Task: estimate the r2SCAN+rVV10 result for tetragonal (P42/nmc) HfO2 with La on 6.25% of the cation sites and compensating vacancies on 1.56% of the O sites (clamped to the polar phase's (001) plane at -2% biaxial strain, in its own lowest orientation, one quasi-random Hf30La2O63 cell) (remark: the tetragonal cell is distorted, and is tetragonal only on average).
Answer: cell volume divided by the number of cation sites 33.32 Å^3 and in-plane film stress, averaged over the two in-plane directions (tensile > 0) -5.7 GPa

Task: estimate the HSE06-D3(BJ) on r2SCAN+rVV10 geometries result for an individual NH₃ molecule on an unsupported, one-atom-thick h-BN membrane perforated by removing one six-atom ring, with each of the 6 rim atoms bonded to one hydrogen atom (transition-state structure for through-plane transport) (remark: the gas bonds to the opening on its way, and may stay there; the molecule can also react with the sheet).
Answer: calculated HOMO–LUMO gap at the Γ point in a periodic sheet of 72 atoms 5.52 eV

Task: estimate the DFT (r2SCAN) result for interstitial H next to interstitial O in InGaZnO4 (P2/m) (Ga and Zn ordered in rows, charge +1, C1 symmetry, local vibrational mode: the highest of 4, mainly a stretch of O-H) (remark: rough, as the stretch pulls hard on its neighbours).
Answer: harm. freq. 3289 1/cm, harmonic frequency with the defect's H replaced by D 2392 1/cm and ¹⁸O-labelled mode wavenumber in the harmonic approximation (label replacing one ¹⁶O at 0.99 Å from the H of the defect) 3279 1/cm

Q: What does PBE0-D3(BJ)//ωB97X-D3(BJ) give for the gas-phase dissociative ionization e⁻ + Si(O)MeCl → Si(O)Me⁺ + Cl + 2 e⁻ (remark: not checked against measurements)?
A: The thermochemical threshold Eth(0 K) is 12.76 eV.

Q: What does rev-vdW-DF2//r2SCAN+rVV10 give for the reaction N-H* + MoO2Cl2 → N-MoO2Cl* + HCl at a full inhibitor layer of pinacolborane (bound by HBpin + H* → BC6H12O2* + H2; 1.7 per nm²) on a-Si₃N₄ with 4.3 NH₂/nm² and 4.3 NH/nm² (1.16 nm² supercell) (remark: not checked against measurements; its edge-sharing tetrahedra may be unusually reactive; one patch of a glass that a learned potential made; the slab has a lower form)?
A: The ΔEr for non-interacting reactants going to non-interacting products is 0.25 eV.

Q: What does a collision-limit estimate on CCSD(T)//PBE0-D3(BJ) give for the gas-phase reaction W(PF3)4 → W(PF3)3 + PF3 (remark: not checked against measurements)?
A: The upper limit of log10 k∞ (k∞ in s⁻¹) at 200 °C is 0.5, the upper limit of log10 k∞ (k∞ in s⁻¹) at 300 °C is 3.7 and the upper limit of log10 k∞ (k∞ in s⁻¹) at 400 °C is 6.0.

Q: What does transition-state theory on HSE06-D3(BJ)//r2SCAN+rVV10 give for bis(ethylcyclopentadienyl)ruthenium adsorbed on a-Ta₂O₅ slab with 4.7 surface OH per nm² (in-plane cell area 1.27 nm², pressure of the gas 10 Pa) (remark: not checked against measurements; one patch of a glass that a learned potential made; the slab has a lower form)?
A: The log10(equilibrium coverage) of the molecularly adsorbed species at 250 °C, as a fraction of sites and with reactions neglected is -0.1.

Q: What does transition-state theory on rev-vdW-DF2//r2SCAN+rVV10 give for the reaction HfCp(OMe)3 → C8H13HfO3* + H* (by C-H scission; HfCp(OMe)3 = (cyclopentadienyl)trimethoxohafnium) at a full inhibitor layer of bis(dimethylamino)dimethylsilane (bound by SiMe2(NMe2)2 → SiC4H12N* + C2H6N*; 1.3 per nm²) on clean W(110) (in-plane cell area 1.48 nm², pressure of the gas 10 Pa) (remark: not checked against measurements; assumes that the H is carried off; with estimated vibrations)?
A: The log10(r_net / s⁻¹) per site at 150 °C, competing reactions neglected is -15.7, the log10(r_net / s⁻¹) per site at 250 °C, competing reactions neglected is -14.2 and the log10(r_net / s⁻¹) per site at 350 °C, competing reactions neglected is -13.1.

Q: What does DFT (r2SCAN) give for a Ga vacancy containing 2 extra H near the interface of an amorphous HfO₂ film on amorphous InGa₃Zn₂O₈ (3.0 Å into the a-InGa₃Zn₂O₈ from interface 1) (remark: one site in one model; a metastable level in HSE06; the glass itself may hold the carrier; the passivant doesn't stay bonded at the defect; includes a wider rearrangement of the stack; an unsure charge correction; the same calculation in HSE06 missed its lab check)?
A: The Et − Ev (+2/+1), a-InGa₃Zn₂O₈ is 1.31 eV and the Et − Ev (+1/0), a-InGa₃Zn₂O₈ is 1.10 eV.

Q: What does one-shot HSE06 on r2SCAN+rVV10 orbitals and geometries give for a free-standing (111) film of 5 cation layers cut from polar orthorhombic (Pca21) ZrO2 (polar axis c, with 1 × (O²⁻ added on the positive face and O²⁻ taken off on the negative face) per 46 Å² cell) (remark: this method missed its lab check; the k-mesh can miss a band edge)?
A: The ionization energy from the bulk VBM at the positive polar surface is 7.06 eV and the ionisation energy I from bulk Ev at the surface with negative bound charge is 6.87 eV.

Q: What does harmonic transition-state theory on rev-vdW-DF2 give for AlHF* → AlF* + H* on the Al-terminated Al₃Ti(110) surface (remark: this method missed its lab check on barriers)?
A: The log10 of the forward rate constant in s⁻¹ at 200 °C is 9.4, the log10 of the forward rate constant in s⁻¹ at 300 °C is 10.2, the log10 of the forward rate constant in s⁻¹ at 400 °C is 10.7 and the base-10 logarithm of the per-site reverse rate constant in s⁻¹ at 300 °C and unit coverages is 10.9.

Q: What does DFT (r2SCAN) give for an O atom (bonded to 2 In and 2 Ga; to 1 In and 2 Ga without the defect; 3.50 Å from the defect) at an O vacancy (charge +2; the missing O was bonded to 1 In and 2 Ga; nearest metals Ga at 2.0 Å, Ga at 2.1 Å, In at 2.2 Å, Ga at 3.2 Å and In at 3.2 Å) in amorphous oxide of In and Ga in the atomic ratio 3:1 (remark: not checked against measurements; a learned potential made the glass; without the cell's charged background, about 0.2 eV higher per unit of positive charge; with the core hole its sign may differ)?
A: The initial-state ΔBE(O 1s) vs. the O mean in the defect-free film is 0.54 eV and the initial-state O 1s core-level shift (CLS) from the same atom's binding energy in the pristine structure is 0.12 eV.